Calculations on In5GaSe3S3 (P3m1) with HSE06+D3(BJ) (remark: without LO-TO splitting) yield a highest phonon wavenumber at q = 0 (without LO–TO splitting) of 298 cm⁻¹.